1. 33R-SiC [R3m], (10-11) surface, ending in SiC over SiC and SiC: r2SCAN average surface energy 3.56 J/m2, tensile surface stress averaged over both faces and all in-plane directions -0.6 N/m [experimental value: SiC (phase not stated): mean surface energy = 2.8 J/m² (ceramic)]
2. (1 0 0)-oriented Sn$_3$InIr$_2$Ba$_2$ surface [Cm, monoclinic], terminated by half a plane of Ba, with InSn beneath and, on the other side, terminated by half a plane of Ba, with Ba and 2 Sn beneath: r2SCAN average surface energy 0.70 J/m2, tensile surface stress averaged over both faces and all in-plane directions 0.3 N/m
3. FeTa3S6 [P6322], (0001) surface, ending in Fe over 3 S and, on the other side, ending in 3 S over 3 Ta: r2SCAN average surface energy 0.68 J/m2, tensile surface stress averaged over both faces and all in-plane directions -0.4 N/m
4. La3Si2 [P4/mbm], (110) surface, ending in 2 La over La and, on the other side, ending in La over Si: r2SCAN average surface energy 1.02 J/m2, tensile surface stress averaged over both faces and all in-plane directions 1.2 N/m
5. (1 0 1)-oriented GaFeMn surface [I4mm, tetragonal], Fe-terminated, with Ga beneath and, on the other side, Mn-terminated, with Ga beneath: r2SCAN average surface energy 1.64 J/m2, tensile surface stress averaged over both faces and all in-plane directions 0.6 N/m
6. (1 1 $\bar{1}$)-oriented quadruple perovskite Mn$_7$BiO$_{12}$ surface [Cm, monoclinic], terminated by 2 O, with O and 3 Mn beneath and, on the other side, terminated by 2 O, with Mn$_4$O$_2$ beneath: r2SCAN average surface energy 0.99 J/m2, tensile surface stress averaged over both faces and all in-plane directions 2.9 N/m
7. (10$\bar{1}$0)-oriented PtSrSb surface [P$\bar{6}$m2, hexagonal], Pt-terminated, with Sb beneath and, on the other side, Sr-terminated, with Sb beneath: r2SCAN+rVV10 average surface energy 1.14 J/m2, tensile surface stress averaged over both faces and all in-plane directions -0.1 N/m
8. Nb2Ru3Ge2 [R3m], (10-14) surface, ending in 3 Ru over NbGe and, on the other side, ending in NbGe over NbGe: r2SCAN average surface energy 2.71 J/m2, tensile surface stress averaged over both faces and all in-plane directions 3.4 N/m